DFT results

non-crystalline SiO2 with 4.1 surface OH groups per square nanometer, reaction [C3H8Si]H* + RuO4 → [C3H8Si]ORuO2(OH)* at a full inhibitor layer of (dimethylamino)trimethylsilane (bound by SiMe3(NMe2) + H* → SiC3H9* + C2H7N; 2.8 per nm²), supercell area 1.45 nm², p_gas = 10 Pa by transition-state theory on optB88-vdW//r2SCAN+rVV10 (remark: not checked against measurements; an unconfirmed saddle; one patch of a glass that a learned potential made; the slab has a lower form; with estimated vibrations) -> kB T² d ln k/dT for the reaction from the adsorbed state at 250 °C 1.10 eV, log10 of the forward rate constant from the adsorbed state (s⁻¹) at 250 °C 1.3, log10(k_rev/s⁻¹) at 250 °C 0.3, log10 of the site-normalized forward reaction rate in s⁻¹ at 250 °C, treating the reaction as irreversible -6.8